- orthorhombic ordered Si0.125Ge0.875 (space group Pmm2): GFN1-xTB (tight binding) computed occupied-unoccupied gap 0.101 eV
- tetragonal palladium nickel germanide (PdNiGe) (space group P4/nmm), (100) surface plane, 7.3 Å film: GGA-PBE electron work function 4.57 eV
- rhombohedral calcium phosphide (Ca2P) (space group R-3m): r²SCAN computed E_g 0.00 eV
- trigonal TiSiC2 (space group P3m1), As on the C site (site 6 of 6), 1 in 24: MACE-MPA-0 (machine-learned potential) ΔE_sub 1.24 eV
- trigonal CIPSe (space group P-31c): PBE+D3 (remark: doubtful: it includes the strain energy of another functional's geometry) ΔE_f -0.22 eV atom⁻¹
- monoclinic iron titanium sulfide (FeTi2S4) (space group C2/m): PET-OMat-S (machine-learned potential) ΔE_f -1.14 eV atom⁻¹
- zinc-blende beryllium sulfide: GGA-PBEsol static relative permittivity 7.3
- orthorhombic K2NaAlAsP (space group Ima2): GGA-PBE harmonic mean of the directional hole effective masses 2.367 m_e, G_Hill 15.25 GPa, aggregate Young's modulus Y (VRH) 37.37 GPa, Γ-point frequency of the computational cell's topmost phonon branch 364.4 cm^-1, ΔE_mix vs. Ibam K2NaAlAs2 and Ibam K2NaAlP2 1.115 meV/atom, Poisson's ratio (Hill) 0.225
- orthorhombic scandium indium nitride (Sc5InN6) (space group Cmmm), neutral vacancy on the Sc sublattice (site 3 of 3), 24-atom cell, from the pure elements: PET-OMat-S (machine-learned potential) defect formation energy 8.88 eV
- (11-20)-oriented rhombohedral ordered HgS0.2Se0.8 surface (space group R3m), 8.6 Å film: r²SCAN (remark: doubtful: it includes the strain energy of another functional's geometry) specific surface energy 0.16 J/m²
- cubic ordered Sc0.75In0.25N (space group Pm-3m): GW (G0W0@PBE) computed E_g 1.01 eV
- WMoSi4 (space group P4/mmm): GGA-PBEsol lattice constant a 3.198 Å, c-axis lattice parameter 7.820 Å, calculated density 8.140 g/cm^3, average nearest-neighbor distance 2.591 Å, shortest interatomic distance 2.573 Å